Computed values

Al5P2As3 (I-4m2), +2% uniaxial strain along [100] / GGA-PBEsol / lowest optical phonon at the zone centre (negative if imaginary) 75.02 cm⁻¹ / mean electronic relative permittivity 9.091 / long-wavelength refractive index (mean over directions) 3.015
ordered HgS₀.₄Se₀.₂Te₀.₄ (I4mm) / GGA-PBE / density of states within about 0.2 eV of the Fermi level 0.490 states/eV per atom